First-principles data

a-InGaZnO₄ (low density, 5.53 g/cc), Ga atom (bonded to 4 O; 3.98 Å from the defect) at an O vacancy holding two H (charge +2; as one H on metal and a hydroxyl; the missing O was bonded to 1 In and 2 Ga; nearest metals Ga at 1.7 Å, In at 2.2 Å, Ga at 2.5 Å, Zn at 3.0 Å and Ga at 3.5 Å) by LAK on r²SCAN geometries (remark: such values missed their lab check; a learned potential made the glass) -> C_Q (e²qQ/h) of ⁷¹Ga -23.9 MHz
amorphous SiO₂ with 4.1×10¹⁴ OH/cm², reaction O-H* + Si2H6 → O-SiH2(SiH3)* + H2, A = 1.45 nm² per cell by r²SCAN+rVV10 (remark: not checked against measurements; one patch of a glass that a learned potential made; the slab has a lower form) -> energy of the adsorbed products relative to the separated reactants -1.02 eV, overall energy change of reaction from isolated reactants to isolated products -0.98 eV, energy required to desorb the gaseous product 0.04 eV
Si(100)-(2×1), with one H on each dimer atom, etch step (*Si)2(*SiH)SiH + Cl2(g) → (*Si)2SiHCl + *SiHCl (Cl2 breaking the Si-Si dimer bond), 1.18 nm² cell by transition-state theory on rev-vdW-DF2//r²SCAN+rVV10 (remark: r2SCAN+rVV10 missed its lab check on barriers; a lower path may exist) -> log10 of the pseudo-first-order rate constant in s⁻¹ per free site, from the gas at 1 Torr and 25 °C 2.4, log10 of the pseudo-first-order rate constant in s⁻¹ per free site, from the gas at 1 Torr and 250 °C 2.6, log10 of the pseudo-first-order rate constant in s⁻¹ per free site, from the gas at 1 Torr and 600 °C 2.9, lg(k/s⁻¹) at 25 °C, reactant already adsorbed 9.1, lg(k/s⁻¹) at 250 °C, reactant already adsorbed 10.4
polar orthorhombic hafnia (Pca2₁), O vacancy (V(O)), O site with Hf coordination number 4 and average bond distance 2.18 Å, supercell moment 1 μB for charge +1, 0 μB for charge 0, metastable atomic arrangement for charge +1 by HSE06 hybrid DFT -> mass-weighted structural difference ΔQ = (Σ m_i ΔR_i²)^½ between charge states +1 and 0 3.20 amu^½ Å, largest shift in atomic position between the relaxed +1 and 0 charge states 0.11 Å
surface reaction CCH₂CH₂C_ads → CCH₂CHC_ads + H_ads on single-crystal Ru(0001) by r²SCAN+rVV10//rev-vdW-DF2 (remark: not checked against measurements) -> energy change of the surface reaction, each species adsorbed on its own -0.31 eV
cubic Ir (iridium) (Fm-3m), unsupported nanowire of diameter 1.22 nm with its axis along [111], made, 55-atom repeat unit by r2SCAN meta-GGA -> fractional coordination loss 1 − ⟨Z⟩/Z_bulk of the ideal cut (neighbors within 3.27 Å) 22 %, fraction of undercoordinated atoms in the ideal bulk-cut structure 65 %
amorphous Al2O3 with 7.2 OH per nm², MoF6 adsorbed on a full inhibitor layer of ethanol (bound by EtOH + OH* → C2H5O* + H2O; 5.4 per nm²), less one molecule per cell,, 1.11 nm² cell by transition-state theory on rev-vdW-DF2//r²SCAN+rVV10 (remark: not checked against measurements; one patch of a glass that a learned potential made; the slab has a lower form; with estimated vibrations) -> log10 of the first-order rate constant for molecular desorption in s⁻¹ at 250 °C 12.3
surface reaction AlF₃_ads → AlF₂_ads + F_ads on single-crystal W(110) by RPBE//rev-vdW-DF2 (remark: this method puts whole depositions too far uphill) -> energy change of the surface reaction, each species adsorbed on its own 0.49 eV